When HgSe (F-43m) is measured, the bulk modulus is 50 GPa (zincblende). At the LDA level, zinc-blende HgSe (F4̄3m, No. 216) shows a bulk modulus B_0 of 58 GPa.